DFT results

- amorphous In-Zn oxide (In:Zn = 1:3), O atom (bonded to 2 In and 2 Zn; 3.21 Å from the defect) at an O vacancy (charge 0; the missing O was bonded to 2 In and 1 Zn; nearest metals Zn at 1.2 Å, In at 1.9 Å, In at 2.1 Å, Zn at 3.2 Å and Zn at 3.4 Å): r2SCAN (remark: not checked against measurements; a learned potential made the glass; with the core hole its sign may differ) initial-state O 1s core-level binding energy shift relative to the O average in the defect-free film 0.04 eV, O 1s binding energy shift in the initial-state approximation, relative to the same atom without the defect 0.04 eV
- a-InGaZnO4 cooled at a rate of 3 × 10¹² K/s, O atom (bonded to 1 In and 2 Ga; 2.62 Å from the defect) at an O vacancy with one H 2.9 Å away (charge -1; as H on metal; the missing O was bonded to 3 In; the metals nearest to the vacant site are In at 1.9 Å, In at 1.9 Å, In at 2.0 Å, Zn at 2.9 Å and Ga at 3.5 Å): r2SCAN (remark: not checked against measurements; a learned potential made the glass; metals trap two of the electrons, and in HSE06 such forms are almost never as stable as charge +1; includes a lasting rearrangement of the glass; without the cell's charged background, about 0.2 eV higher per unit of positive charge; with the core hole its sign may differ) initial-state O 1s core-level binding energy shift relative to the O average in the defect-free film 0.23 eV, O 1s binding energy shift in the initial-state approximation, relative to the same atom without the defect -0.36 eV
- amorphous oxide of In and Zn in the atomic ratio 1:1, O atom (bonded to 1 In and 3 Zn; 3.06 Å from the defect) at interstitial H (charge +1; as a hydroxyl; nearest metals Zn at 2.3 Å, Zn at 2.3 Å, Zn at 2.6 Å, In at 2.6 Å and In at 2.8 Å): r2SCAN (remark: not checked against measurements; a learned potential made the glass; without the cell's charged background, about 0.2 eV higher per unit of positive charge; with the core hole its sign may differ) initial-state O 1s core-level binding energy shift relative to the O average in the defect-free film 0.25 eV, O 1s binding energy shift in the initial-state approximation, relative to the same atom without the defect -0.03 eV
- amorphous In-Zn oxide (In:Zn = 2:1), O atom (of a hydroxyl; neighbours Zn at 1.98 Å (which has 4 O), In at 2.09 Å (5 O), In at 2.52 Å (6 O); H at 0.977 Å; 0.98 Å from the defect) at interstitial H (charge -1; as a hydroxyl; nearest metals In at 2.4 Å, In at 2.5 Å, In at 2.6 Å, Zn at 2.6 Å and In at 2.9 Å): r2SCAN (remark: not checked against measurements; a learned potential made the glass; the structure isn't a minimum in HSE06; it may ionize in a larger cell; metals trap two of the electrons, and in HSE06 such forms are almost never as stable as charge +1; includes a lasting rearrangement of the glass; without the cell's charged background, about 0.2 eV higher per unit of positive charge; with the core hole its sign may differ) initial-state O 1s core-level binding energy shift relative to the O average in the defect-free film 0.53 eV, O 1s binding energy shift in the initial-state approximation, relative to the same atom without the defect 0.90 eV
- non-crystalline In–Ga–Zn oxide with [In]:[Ga]:[Zn] = 3:1:1, O atom (of a hydroxyl; neighbours Zn at 2.10 Å (which has 5 O), In at 2.21 Å (4 O), In at 2.30 Å (6 O); H at 0.968 Å; 0.97 Å from the defect) at interstitial H (charge -1; as a hydroxyl; nearest metals Zn at 2.4 Å, Zn at 2.7 Å, In at 2.7 Å, In at 2.9 Å and In at 2.9 Å): r2SCAN (remark: not checked against measurements; a learned potential made the glass; metals trap two of the electrons, and in HSE06 such forms are almost never as stable as charge +1; includes a lasting rearrangement of the glass; without the cell's charged background, about 0.2 eV higher per unit of positive charge; with the core hole its sign may differ) initial-state O 1s core-level binding energy shift relative to the O average in the defect-free film 1.07 eV, O 1s binding energy shift in the initial-state approximation, relative to the same atom without the defect 1.19 eV
- amorphous In-Ga-Zn oxide (In:Ga:Zn = 1:3:6), O atom (bonded to 3 Ga; to 3 Ga and 1 Zn without the defect; 2.27 Å from the defect) at an O vacancy (charge +2; the missing O was bonded to 1 Ga and 3 Zn; nearest metals Zn at 2.2 Å, Ga at 2.3 Å, Zn at 2.5 Å, Zn at 2.6 Å and Ga at 3.1 Å): r2SCAN (remark: not checked against measurements; a learned potential made the glass; includes a lasting rearrangement of the glass; without the cell's charged background, about 0.2 eV higher per unit of positive charge; with the core hole its sign may differ) initial-state O 1s core-level binding energy shift relative to the O average in the defect-free film 0.86 eV, O 1s binding energy shift in the initial-state approximation, relative to the same atom without the defect -0.02 eV
- amorphous oxide of In and Ga in the atomic ratio 1:2, O atom (bonded to 1 In and 2 Ga; 3.50 Å from the defect) at an O vacancy (charge +2; the missing O was bonded to 1 In and 2 Ga; nearest metals In at 2.4 Å, Ga at 2.5 Å, Ga at 2.6 Å, Ga at 2.8 Å and Ga at 3.2 Å): r2SCAN (remark: not checked against measurements; a learned potential made the glass; includes a lasting rearrangement of the glass; without the cell's charged background, about 0.2 eV higher per unit of positive charge; with the core hole its sign may differ) initial-state O 1s core-level binding energy shift relative to the O average in the defect-free film -0.12 eV, O 1s binding energy shift in the initial-state approximation, relative to the same atom without the defect 0.11 eV
- Ga2O3 (amorphous), O atom (bonded to 3 Ga; 3.91 Å from the defect) at interstitial H (charge -1; as a hydroxyl; nearest metals Ga at 2.4 Å, Ga at 2.4 Å, Ga at 2.5 Å, Ga at 3.0 Å and Ga at 3.2 Å): r2SCAN (remark: not checked against measurements; a learned potential made the glass; metals trap two of the electrons; without the cell's charged background, about 0.2 eV higher per unit of positive charge; with the core hole its sign may differ) initial-state O 1s core-level binding energy shift relative to the O average in the defect-free film 0.21 eV, O 1s binding energy shift in the initial-state approximation, relative to the same atom without the defect 0.06 eV
- non-crystalline In–Ga–Zn oxide with [In]:[Ga]:[Zn] = 3:2:1, O atom (bonded to 3 In and 1 Zn; 3.63 Å from the defect) at an O vacancy (charge +2; the missing O was bonded to 3 In; nearest metals In at 2.0 Å, In at 2.3 Å, In at 2.4 Å, Ga at 3.1 Å and Ga at 3.4 Å): r2SCAN (remark: not checked against measurements; a learned potential made the glass; without the cell's charged background, about 0.2 eV higher per unit of positive charge; with the core hole its sign may differ) initial-state O 1s core-level binding energy shift relative to the O average in the defect-free film 0.64 eV, O 1s binding energy shift in the initial-state approximation, relative to the same atom without the defect 0.39 eV
- amorphous Ga-Zn oxide (Ga:Zn = 2:1), O atom (bonded to 3 Ga; 3.03 Å from the defect) at an O vacancy holding one H (charge +1; as H on metal; the missing O was bonded to 2 Ga and 1 Zn; nearest metals Ga at 1.7 Å, Zn at 3.0 Å, Ga at 3.0 Å, Ga at 3.2 Å and Ga at 3.5 Å): r2SCAN (remark: not checked against measurements; a learned potential made the glass; includes a lasting rearrangement of the glass; without the cell's charged background, about 0.2 eV higher per unit of positive charge; with the core hole its sign may differ) initial-state O 1s core-level binding energy shift relative to the O average in the defect-free film -0.14 eV, O 1s binding energy shift in the initial-state approximation, relative to the same atom without the defect -0.12 eV
- amorphous oxide of In and Zn in the atomic ratio 5:1, O atom (bonded to 3 In and 1 Zn; 3.15 Å from the defect) at an O vacancy holding two H (charge 0; as two H on metals; the missing O was bonded to 3 In; nearest metals In at 2.0 Å, In at 2.3 Å, In at 2.5 Å, Zn at 2.9 Å and In at 3.4 Å): r2SCAN (remark: not checked against measurements; a learned potential made the glass; with the core hole its sign may differ) initial-state O 1s core-level binding energy shift relative to the O average in the defect-free film 0.38 eV, O 1s binding energy shift in the initial-state approximation, relative to the same atom without the defect 0.03 eV
- In2O3 (amorphous), O atom (neighbours In at 2.13 Å (which has 5 O), In at 2.15 Å (6 O), In at 2.25 Å (5 O), In at 2.35 Å (6 O); 2.44 Å from the defect) at an O vacancy holding one H (charge +1; as H on metal; the missing O was bonded to 4 In; nearest metals In at 2.3 Å, In at 2.4 Å, In at 2.5 Å, In at 2.6 Å and In at 3.5 Å): r2SCAN (remark: not checked against measurements; a learned potential made the glass; without the cell's charged background, about 0.2 eV higher per unit of positive charge; with the core hole its sign may differ) initial-state O 1s core-level binding energy shift relative to the O average in the defect-free film -0.06 eV, O 1s binding energy shift in the initial-state approximation, relative to the same atom without the defect 0.45 eV
- non-crystalline In–Ga–Zn oxide with [In]:[Ga]:[Zn] = 1:1:4, O atom (bonded to 1 In and 2 Ga; 3.86 Å from the defect) at interstitial H (charge +1; as a hydroxyl; nearest metals Zn at 2.3 Å, Ga at 2.4 Å, Zn at 2.5 Å, Ga at 2.6 Å and Zn at 3.1 Å): r2SCAN (remark: not checked against measurements; a learned potential made the glass; includes a lasting rearrangement of the glass; without the cell's charged background, about 0.2 eV higher per unit of positive charge; with the core hole its sign may differ) initial-state O 1s core-level binding energy shift relative to the O average in the defect-free film -0.09 eV, O 1s binding energy shift in the initial-state approximation, relative to the same atom without the defect -0.08 eV
- amorphous In-Ga oxide (In:Ga = 2:1), O atom (bonded to 3 In and 1 Ga; 3.63 Å from the defect) at an O vacancy holding two H (charge 0; as two H on metals; the missing O was bonded to 1 In and 2 Ga; nearest metals Ga at 1.9 Å, Ga at 2.0 Å, In at 2.5 Å, In at 3.1 Å and In at 3.3 Å): r2SCAN (remark: not checked against measurements; a learned potential made the glass; with the core hole its sign may differ) initial-state O 1s core-level binding energy shift relative to the O average in the defect-free film -0.50 eV, O 1s binding energy shift in the initial-state approximation, relative to the same atom without the defect -0.08 eV
- non-crystalline In–Ga–Zn oxide with [In]:[Ga]:[Zn] = 2:1:3, O atom (bonded to 1 In, 1 Ga and 1 Zn; 2.90 Å from the defect) at an O vacancy (charge 0; the missing O was bonded to 3 In and 1 Zn; nearest metals Zn at 1.9 Å, In at 1.9 Å, In at 2.1 Å, In at 2.3 Å and Ga at 3.3 Å): r2SCAN (remark: not checked against measurements; a learned potential made the glass; with the core hole its sign may differ) initial-state O 1s core-level binding energy shift relative to the O average in the defect-free film 0.16 eV, O 1s binding energy shift in the initial-state approximation, relative to the same atom without the defect 0.10 eV
- non-crystalline In–Ga–Zn oxide with [In]:[Ga]:[Zn] = 1:2:1, O atom (bonded to 3 Ga; 2.92 Å from the defect) at an O vacancy with one H 3.3 Å away (charge -1; as H on metal; the missing O was bonded to 2 Ga and 1 Zn; the metals nearest to the vacant site are In at 1.5 Å, Ga at 1.8 Å, Zn at 2.1 Å, In at 3.2 Å and Ga at 3.3 Å): r2SCAN (remark: not checked against measurements; a learned potential made the glass; metals trap two of the electrons, and in HSE06 such forms are almost never as stable as charge +1; without the cell's charged background, about 0.2 eV higher per unit of positive charge; with the core hole its sign may differ) initial-state O 1s core-level binding energy shift relative to the O average in the defect-free film -0.15 eV, O 1s binding energy shift in the initial-state approximation, relative to the same atom without the defect -0.16 eV
- non-crystalline In–Ga–Zn oxide with [In]:[Ga]:[Zn] = 1:3:2, O atom (bonded to 1 In, 1 Ga and 2 Zn; 2.79 Å from the defect) at an O vacancy holding one H (charge -1; as H on metal; the missing O was bonded to 2 Ga and 1 Zn; nearest metals Ga at 1.6 Å, Zn at 1.7 Å, Ga at 1.9 Å, Ga at 2.9 Å and Zn at 3.4 Å): r2SCAN (remark: not checked against measurements; a learned potential made the glass; it may ionize in a larger cell; metals trap two of the electrons, and in HSE06 such forms are almost never as stable as charge +1; without the cell's charged background, about 0.2 eV higher per unit of positive charge; with the core hole its sign may differ) initial-state O 1s core-level binding energy shift relative to the O average in the defect-free film 0.06 eV, O 1s binding energy shift in the initial-state approximation, relative to the same atom without the defect -0.23 eV
- amorphous In-Ga-Zn oxide (In:Ga:Zn = 5:1:3), O atom (bonded to 1 In and 3 Zn; 3.43 Å from the defect) at an O vacancy with one H 3.0 Å away (charge -1; as H on metal; the missing O was bonded to 1 Ga and 2 Zn; the metals nearest to the vacant site are Ga at 1.6 Å, Zn at 1.7 Å, Zn at 2.0 Å, Zn at 3.0 Å and Zn at 3.2 Å): r2SCAN (remark: not checked against measurements; a learned potential made the glass; it may ionize in a larger cell; metals trap two of the electrons, and in HSE06 such forms are almost never as stable as charge +1; without the cell's charged background, about 0.2 eV higher per unit of positive charge; with the core hole its sign may differ) initial-state O 1s core-level binding energy shift relative to the O average in the defect-free film -0.28 eV, O 1s binding energy shift in the initial-state approximation, relative to the same atom without the defect -0.12 eV
- amorphous In-Ga-Zn oxide (In:Ga:Zn = 2:2:1), O atom (bonded to 3 In; 3.62 Å from the defect) at interstitial H (charge -1; as a hydroxyl; nearest metals In at 2.6 Å, Ga at 2.7 Å, In at 2.8 Å, Ga at 2.8 Å and In at 2.8 Å): r2SCAN (remark: not checked against measurements; a learned potential made the glass; metals trap two of the electrons, and in HSE06 such forms are almost never as stable as charge +1; includes a lasting rearrangement of the glass; without the cell's charged background, about 0.2 eV higher per unit of positive charge; with the core hole its sign may differ) initial-state O 1s core-level binding energy shift relative to the O average in the defect-free film -0.51 eV, O 1s binding energy shift in the initial-state approximation, relative to the same atom without the defect -0.30 eV
- amorphous In-Zn oxide (In:Zn = 1:2), O atom (bonded to 4 Zn; 2.92 Å from the defect) at interstitial H (charge -1; as H on metal; nearest metals Zn at 1.6 Å, Zn at 1.8 Å, Zn at 2.5 Å, In at 2.9 Å and Zn at 3.3 Å): r2SCAN (remark: not checked against measurements; a learned potential made the glass; usually not the lowest form at this charge; without the cell's charged background, about 0.2 eV higher per unit of positive charge; with the core hole its sign may differ) initial-state O 1s core-level binding energy shift relative to the O average in the defect-free film 0.23 eV, O 1s binding energy shift in the initial-state approximation, relative to the same atom without the defect 0.16 eV
- amorphous In-Ga-Zn oxide (In:Ga:Zn = 1:4:1), O atom (neighbours Ga at 1.87 Å (which has 4 O), Zn at 1.93 Å (4 O), In at 2.23 Å (6 O); 1.43 Å from the defect) at an O vacancy (charge +2; the missing O was bonded to 2 Ga and 1 Zn; nearest metals Zn at 2.0 Å, Ga at 2.3 Å, Ga at 2.6 Å, In at 3.0 Å and Ga at 3.7 Å): r2SCAN (remark: not checked against measurements; a learned potential made the glass; includes a lasting rearrangement of the glass; without the cell's charged background, about 0.2 eV higher per unit of positive charge; with the core hole its sign may differ) initial-state O 1s core-level binding energy shift relative to the O average in the defect-free film 0.03 eV, O 1s binding energy shift in the initial-state approximation, relative to the same atom without the defect 0.48 eV
- amorphous oxide of Ga and Zn in the atomic ratio 1:1, O atom (bonded to 2 Ga and 1 Zn; 2.62 Å from the defect) at interstitial H (charge -1; as a hydroxyl; nearest metals Zn at 2.2 Å, Zn at 2.5 Å, Ga at 2.7 Å, Ga at 2.8 Å and Ga at 3.0 Å): r2SCAN (remark: not checked against measurements; a learned potential made the glass; metals trap two of the electrons; without the cell's charged background, about 0.2 eV higher per unit of positive charge; with the core hole its sign may differ) initial-state O 1s core-level binding energy shift relative to the O average in the defect-free film -0.27 eV, O 1s binding energy shift in the initial-state approximation, relative to the same atom without the defect -0.16 eV
- non-crystalline In–Ga–Zn oxide with [In]:[Ga]:[Zn] = 2:3:1, O atom (bonded to 3 Ga; 3.58 Å from the defect) at interstitial H (charge +1; as a hydroxyl; nearest metals Ga at 2.3 Å, In at 2.6 Å, In at 2.7 Å, In at 2.9 Å and In at 2.9 Å): r2SCAN (remark: not checked against measurements; a learned potential made the glass; without the cell's charged background, about 0.2 eV higher per unit of positive charge; with the core hole its sign may differ) initial-state O 1s core-level binding energy shift relative to the O average in the defect-free film 0.35 eV, O 1s binding energy shift in the initial-state approximation, relative to the same atom without the defect 0.12 eV
- amorphous Ga-Zn oxide (Ga:Zn = 1:2), O atom (neighbours Ga at 1.82 Å (which has 4 O), Zn at 1.92 Å (4 O), Zn at 1.94 Å (4 O)), defect-free, quenched sample 3: r2SCAN (remark: not checked against measurements; a learned potential made the glass) initial-state O 1s core-level binding energy shift relative to the O average in the defect-free film -0.63 eV